initially bare 4H-SiC(11-20), after adsorbing 14.9 HCl per nm², 1.07 nm² cell
functional: r²SCAN+rVV10
remark: a rebuilt layer, which a real surface needn't reach; from a provisional projection
mean Cl-Si ICOHP for added Cl bonded to 1 Si: -7.45 eV
average Cl–Si ICOBI of added Cl atoms coordinated to 1 Si: 0.87

otherwise H-terminated InN(0001)-(2×2) with N adatoms, reaction OH* + H* → H2O(g) (recombinative desorption) at an adatom and the nearest rest atom (N-H and In-OH), 1.30 nm² cell
functional: rev-vdW-DF2//r²SCAN+rVV10
remark: not checked against measurements; a structure isn't fully relaxed
energy of reaction to the separated products: 2.83 eV
energy needed to release the adsorbed product into the gas phase: 0.67 eV

bare bixbyite In2O3(111), S atom (bonded to H and C, and to In of the surface; donating an H bond to O) of intact adsorbed EtSH, coverage 0.56 per nm²
functional: r²SCAN on r²SCAN+rVV10 geometries
remark: at best metastable, as a reacted form is lower
atoms-in-molecules (AIM) charge on S in the ground state: -0.09 e
Bader charge of S with the core hole (hole charge included): -0.09 e
adsorbate Bader electron gain in the core-hole state (overstates charge transfer): 0.27

wurtzite ZnO (P63mc), Ni on Zn's site, charge 0, spin 1, about Cs symmetry, nucleus: O with 1 Ni at 1.97 Å and 3 Zn at 1.97 to 1.98 Å, 1.97 Å from the atom with the most spin
functional: HSE
isotropic hyperfine interaction with the oxygen-17 nucleus: -18.6 MHz
A$_{dip}$(¹⁷O) (A∥ = A$_{iso}$ + 2A_dip): -4.92 MHz
oxygen-17 quadrupole coupling constant (QCC): -0.29 MHz
asymmetry parameter of the electric-field-gradient (EFG) tensor: 0.36
net spin within the atom's Voronoi cell: 0.053 electrons
spin-up minus spin-down s occupation in the atom's PAW sphere: 0.004 electrons

1.3×10²¹ cm⁻³ Cd-doped SiC (polytype 4H, P63mc, Si-site dopant fraction 2.78%), periodic array of neutral dopants, site beside 4 C (hexagonal), at the undoped r2SCAN lattice, site symmetry 3m, no spin-orbit coupling
functional: LAK on r²SCAN geometries
remark: not checked against measurements; another form is close in energy, and other methods may prefer it
spin-down (minority) shift on doping of the lowest branch of the split conduction band edge: 0.065 eV
spectral weight w of the lowest-lying sublevel of the minority-spin conduction-band edge: 70 %
doping-induced conduction-band-edge shift ΔE$_c$ for the second-lowest split component (minority spin): 0.336 eV
share of the conduction-band-edge spectral weight in its second-lowest split component (minority spin): 24 %

the aqueous cleavage of the Ge-Ge bond of GeH(GeH3)2-GeH3 (a cluster model of germanium) by HF with H3O⁺, 3 further explicit waters, etchant at 1 mol/L, its parts already together, dissociative path
functional: PBE0-D3(BJ)/SMD//B3LYP-D4
remark: this method missed its lab check
Gibbs energy of the first transition state relative to the separated reactants (Ge-Ge breaks and 2 H transfers, 25 °C): 170.5 kJ/mol
Gibbs free energy of the intermediate (bond cleaved, nothing in its place) relative to the separated reactants at 25 °C: 132.7 kJ mol⁻¹
G$_{rel}$ of the product complex (25 °C, reference: infinitely separated reactants): 48.0 kJ mol⁻¹

hexagonal boron nitride, V$_\text{B}$–C$_\text{B}$, at the measured lattice, charge -1, Cs symmetry
functional: r²SCAN
d$_{min}$(C–N) at the defect: 1.272 Å
total spin moment m$_{spin}$: 1 Bohr magnetons

breaking of the Si-O bond in a cluster model of SiO$_2$, Si(OH)$_3$-OSi(OH)F$_2$, on reaction with HF$_2$⁻ in the aqueous phase, 3 further explicit waters, etchant at 1 mol/L, associative path
functional: ωB97M-V/C-PCM//B3LYP-D4
remark: this method missed its lab check
Gibbs free energy of association of the separated reactants into the reactant complex at 25 °C: -5.9 kJ mol⁻¹
ΔG(INT) vs. separated reactants (adduct, 25 °C): 1.9 kJ mol⁻¹

Sn substituting for Ir at the Σ3 (112)[1-10] symmetric tilt grain boundary in CsCl-type IrAl, one solute atom per 0.88 nm²
functional: GGA-PBEsol
remark: not checked against measurements
solute binding energy at the most stable site relative to a substitutional site in bulk IrAl, negative if bound: -1.48 eV

a-In–Ga–Zn–O with cation ratio In:Ga:Zn = 3:1:2, O atom (bonded to 1 In, 1 Ga and 2 Zn; 2.67 Å from the defect) at an O vacancy (charge +2; the missing O was bonded to 2 In, 1 Ga and 1 Zn; nearest metals In at 1.9 Å, Ga at 2.0 Å, In at 2.6 Å, In at 2.9 Å and Zn at 3.2 Å)
functional: r²SCAN
remark: not checked against measurements; a learned potential made the glass; includes a lasting rearrangement of the glass; without the cell's charged background, about 0.2 eV higher per unit of positive charge; with the core hole its sign may differ
initial-state contribution to the O 1s binding energy shift from the average over O atoms in the defect-free film: 0.34 eV
defect-induced initial-state shift in the O 1s binding energy of the same atom: 0.22 eV

hcp-Ru STGB (20$\bar{2}$1)[1$\bar{2}$10] with Ag solute, one solute atom per 0.72 nm²
functional: GGA-PBEsol
remark: only its sign in r2SCAN was checked against measurements
Rice-Wang change in work of separation per solute atom, solute at its most stable site on either fracture surface (negative if embrittling): -1.15 eV

amorphous oxide of In and Ga in the atomic ratio 2:1, In atom (neighbours O at 2.09, 2.12, 2.18 and 2.21 Å; H at 1.81 Å; nearest metal Ga at 3.20 Å; 1.81 Å from the defect) at an O vacancy holding two H (charge 0; as two H on metals; the missing O was bonded to 2 In and 2 Ga; nearest metals In at 1.9 Å, Ga at 2.1 Å, In at 2.1 Å, Ga at 2.9 Å and Ga at 3.4 Å)
functional: r²SCAN
remark: such values missed their lab check, which had only other elements; a learned potential made the glass; includes a lasting rearrangement of the glass
quadrupole coupling constant C_Q of ¹¹⁵In: -166 MHz
EFG tensor asymmetry: 0.54